Simulation summary

DFT-HSE06 run on wurtzite gallium mononitride [P6_3mc, no. 186], pair made of a Sc substitutional on Ga and a Zn substitutional on Ga, charge 0, spin 1/2, about Cs symmetry, nucleus: Zn with 4 N at 1.97 to 2.22 Å, part of the defect, 2.22 Å from the atom with the most spin finished: quadrupole coupling eQVzz/h of ⁶⁷Zn = 47.9 MHz, field-gradient asymmetry η = 0.04, net spin on the atom (in its Voronoi cell) = 0.037 electrons, net s spin on the atom (in its PAW sphere) = -0.012 electrons, net p spin on the atom (in its PAW sphere) = 0.013 electrons, net d spin on the atom (in its PAW sphere) = 0.039 electrons
r2SCAN+rVV10 run on hydroxylated α-Al2O3(0001) slab carrying 15.3 bridging OH groups per square nanometre, reaction O-SiH3* + H2O → O-SiH2(OH)* + H2 (co-reactant's ligand exchange; following O-H* + SiH3(NiPr2) → O-SiH3* + HNiPr2; the grafted Si is bonded to one O of the surface), cell area 1.37 nm² finished: highest occupied level of the slab (before the step, relative to vacuum) = -5.83 eV, lowest unoccupied level of the slab (before the step, relative to vacuum) = -0.70 eV, change in the cell's outward dipole (at the transition state, from the surface before the step) = -0.27 e Å
rev-vdW-DF2//r2SCAN+rVV10 run on InP(110) surface carrying 2.7 adsorbed chlorine atoms per nm², with no adsorbates beforehand, 1.47 nm² supercell (remark: a rebuilt layer, which a real surface needn't reach; r2SCAN+rVV10 missed its lab check on level shifts) finished: shift of the vacuum level from the unmodified surface (against the potential deep in the slab) = 0.98 eV
DFT-PBEsol run on SiO2(101) (α-cristobalite, 4.9 single silanols/nm²), band of the O-H stretch of weakly hydrogen-bonded OH bonded to Si (one mode per cell) at the reacting site before the step O-Hf(C5H5)(OH)2* + H2O → O-Hf(OH)3* + CpH (earlier: HfCp(NMe2)3 binds at O-H and loses NMe2 as HNMe2, then H2O replaces the grafted group's NMe2 with OH, releasing HNMe2 (twice)), 1.6 nm² surface cell (remark: not checked against measurements; rough, from few k-points) finished: infrared intensity (per cell, summed over both in-plane directions) = 530 km/mol
DFT-HSE06 run on Ti substitutional at the S site of freestanding single-layer 1T-HfS2 (remark: the same atoms are lower as another defect; such sites, shapes and spins missed their lab check) finished: Bader charge of the Ti atom (charge -1) = 0.68 e, distance from the Ti atom to its nearest neighbour, S (charge -2) = 2.43 Å, height of the Ti atom above the sheet's outer atomic plane (charge -2) = 0.62 Å, Bader charge of the Ti atom (charge -2) = 0.68 e
DD-PBE0 on HSE06 geometries run on zinc-blende gallium monophosphide, Cr substitutional on Ga, charge 0, spin 3/2, about C3v symmetry, nucleus: Cr with 4 P at 2.36 to 2.38 Å, part of the defect and with the most spin (remark: not checked against measurements) finished: quadrupole coupling eQVzz/h of ⁵³Cr = 29.6 MHz
rev-vdW-DF2//r2SCAN+rVV10 run on initially clean, unterminated 4H-SiC(11-20) after adsorbing 7.5 nm⁻² of H, removal of one surface atom as SiH4(g), 1.07 nm² supercell (remark: not checked against measurements; an upper bound) finished: removal energy (at the easiest site found, with any ligands taken from the surface) = 6.85 eV
PBEsol on r2SCAN geometries run on orthorhombic iridium monosilicide [Pnma, no. 62], Co diffusion via vacancies, Si-site species + V_Si pair, cell setting with b < a < c (remark: not checked against measurements) finished: solute-vacancy binding energy (positive if they attract) = 0.17 eV
HSE06-D3(BJ) on r2SCAN+rVV10 geometries run on bilayer of GaSe-type Ga2SSe (S-Ga-Ga-Se from the bottom) in AbbA CaaC stacking, stacking sequence read from the bottom up, capital letters denote anions (remark: not checked against measurements; sensitive to the layer spacing, which this method didn't relax) finished: energy relative to AbbA BccB stacking = 3.05 meV per unit cell
DFT-r2SCAN run on hexagonal pentatitanium trisilicide [P6_3/mcm, no. 193], Cr interstitial defect finished: magnetic moment of Cr = 2.37 μB, relaxation volume = 12.6 Å³, shortest Cr-Ti distance = 2.19 Å
r2SCAN+rVV10 run on NaCl-type AlN with 12.5% Ga and 12.5% La substitution on the cation sublattice, cell and ions relaxed to zero stress, single Al36Ga6La6N48 SQS cell finished: mean Bader charge of Al = 2.50 e, mean Bader charge of La = 1.85 e, mean Bader charge of Ga = 1.64 e, mean Bader charge of N = -2.31 e
B3LYP-D4/C-PCM run on first transition state in the aqueous cleavage of the Si-O bond of Si(OH)3-OC(O)CH3 (a cluster model of deposited SiO2) by H3PO4, 3 further explicit waters, etchant at 1 mol/L, associative path; at this point: Si-O forms finished: Si-O distance (bond to the leaving group) = 1.741 Å, magnitude of the imaginary frequency = 119 cm-1, Si-O distance (forming bond) = 2.223 Å, angle between the forming bond and the bond to the leaving group = 176 degrees